DFT results

Within r²SCAN, the H_i^{0} defect in NiCu3 (I4/mmm, no. 139) (cell size N_atoms = 32) is found to have a maximum host-atom displacement of 0.065 angstrom.

Y5Sc4Rh4 (I4/m, no. 87) was studied in PET-OMat-S (machine-learned potential), where its mean atomic volume equals 22.9 Å³ per atom.

Within HISS, Hf4Zr3C7 (Cm, no. 8) is found to have an average DOS within approximately ±0.4 eV of the Fermi level of 0.092 states/eV per atom.

A (0001) film of Zr2CuZn6 (about 11 Å thick (on the ordered crystal's own axes)) was studied in HSE, where its calculated energy band gap equals 0.00 eV.

A (0001) thin film of Co (roughly 10 Å in thickness, outermost Co sites occupied by Ir) was studied in WC, where its calculated energy band gap equals 0.00 eV.

Mg2Pb2SnS5 (R-3m, no. 166) was studied in MACE-MPA-0 (machine-learned potential) (remark: without LO-TO splitting), where its top zone-centre optical mode equals 329 cm⁻¹.

The Ba_i^{0} defect in Ba2Ag3ZnAl4 (P-4m2, no. 115) (cell size N_atoms = 30) was studied in r2SCAN+SOC, where its average DOS within approximately ±0.4 eV of the Fermi level equals 0.473 states/eV per atom.

Na4H4Cl5F3 (Cm) was studied in r²SCAN, where its mixing enthalpy with respect to Pnnm NaHF2 and Pnnm NaHCl2 equals 23.79 meV/atom.

Within r²SCAN, Au substituting for Pd (site 2 of 5) in CaPd12Sn3 (P4/mmm) (4.17% Au) is found to have an average DOS within approximately ±0.4 eV of the Fermi level of 0.402 states/eV per atom.

A (001) thin film of La4GeSb (approximately 9 Å thick, indexed in the ordered unit cell, with As on the outermost Sb sites) was studied in LDA, where its calculated energy band gap equals 0.00 eV.

A (110) thin film of Au4Si (roughly 8 Å in thickness, outermost Au sites occupied by Cd) was studied in optB88-vdW, where its WF equals 4.00 eV.

Within GGA-PBEsol, a (010)-oriented surface of Fe4Ni5 (Immm, no. 71) (thickness t = 8.8 Å) (remark: doubtful: a label or description may not fit the structure that was computed) is found to have a surface energy of 2.87 J/m^2.

Within HSE, a (100)-oriented surface of Sr2CuCrO3S (P4/nmm, no. 129) (thickness t = 5.8 Å) is found to have a valence band maximum below the vacuum level of 3.80 eV.

Within rev-vdW-DF2, MnNi2Al3 (P4/mmm, no. 123) is found to have an average DOS within approximately ±0.4 eV of the Fermi level of 0.471 states/eV per atom, an electron spin polarization in an energy window around EF of -9.22 % and a maximum spin magnetic moment on a single atom of 2.275 μB.

Within r²SCAN, TaNi14Zn (P4/mmm, no. 123) is found to have an a-axis lattice constant of 5.000 angstrom and a c-axis length of 7.066 angstrom.

Within r²SCAN, Sn substituting for Sb in Sr2Sb (I4/mmm) (1 in 10) (remark: doubtful: the cells may be in different spin or electronic states, so their differences needn't come from the stated change) is found to have an a-axis lattice constant of 5.035 angstrom, a c-axis length of 17.89 angstrom, a mean distance between the dopant and its 9 nearest neighbours of 3.507 angstrom and a per-atom volume change ΔV/V0 of -0.111 %.

The V_Ga^{0} defect in Sc3Rh4Ga (R-3m, no. 166) (32-atom supercell, referenced to the pure elements) was studied in GGA-PBEsol, where its defect formation energy equals 3.22 eV.

Within SCAN+rVV10, LaCoAl (P21/c, no. 14) (remark: doubtful: it includes the strain energy of another functional's geometry) is found to have a ΔHf of -0.35 eV atom⁻¹.

Within HSE, a (001)-oriented surface of Nb5Se4 (I4/m, no. 87) (thickness t = 5.1 Å) (remark: doubtful: it includes the strain energy of another functional's geometry) is found to have a surface energy of 1.35 J/m^2.

The P_Se defect in Hg4SSe2Te (Pmm2, no. 25) (1 in every 8 substituted) was studied in GGA-PBEsol, where its substitution energy E_sub equals 0.98 eV.

Within mBEEF, BaRhO6I (P312, no. 149) (remark: doubtful) is found to have an electron effective mass of 1.12 mₑ.

N substituting for S in Pd3Sn2S2 (I213) (1 in 8) was studied in HSE, where its substitution energy E_sub equals 2.50 eV.

Within HSE, the H_i^{0} defect in Y5S6 (C2/m, no. 12) (cell size N_atoms = 33) is found to have an average DOS within approximately ±0.4 eV of the Fermi level of 0.276 states/eV per atom.

A (001) film of Ti2Co7 (about 12 Å thick, with Ir for the outermost Co) was studied in r²SCAN (remark: doubtful), where its magnetization M equals 0.83 μB per atom.

The (010) surface of Tl2ZrSe3 (P21/m) (4.0 Å film) was studied in GGA-PBEsol, where its EA equals 3.88 eV.

Within optB88-vdW, the V_Rh^{0} defect in Ba3Rh2BiO9 (P-3m1, no. 164) (30-atom supercell, referenced to the pure elements) (remark: doubtful: it includes the strain energy of another functional's geometry) is found to have a defect formation energy of 4.11 eV.

A (100)-oriented surface of CaRhGa3 (I4mm, no. 107) (thickness t = 6.3 Å) was studied in HSE, where its WF equals 3.83 eV.

Within revPBE0, the In_Ag defect in chalcopyrite AgAlSe2 (I-42d, no. 122) (1 in every 8 substituted) (remark: doubtful) is found to have a calculated largest gap near EF of 1.201 eV. Measurements on undoped AgAlSe2 (chalcopyrite, I-42d) find a band gap of 2.55 eV.

Within r2SCAN+rVV10, a (110)-oriented surface of La2RhSn4 (Amm2, no. 38) (thickness t = 4.8 Å) is found to have a WF of 3.46 eV.

Within GGA-PBEsol, the In_Zn defect in BaSr2Zn (C2/m, no. 12) (1 in every 8 substituted) is found to have an average DOS within approximately ±0.4 eV of the Fermi level of 1.000 states/eV per atom.

Within HSE, a (100)-oriented surface of K2PtH4 (P42/mnm, no. 136) (thickness t = 13.9 Å) is found to have a calculated energy band gap of 4.09 eV.

Within BEEF-vdW, Li2PbMnCl6 (R-3, no. 148) is found to have a harmonic mean of the directional hole effective masses of 1.104 mₑ and a maximum spin magnetic moment on a single atom of 4.490 μB.